DFT results

Q: What does DFT-PBEsol give for CuNb2CS2 (P3m1)?
A: The K0 is 173 GPa.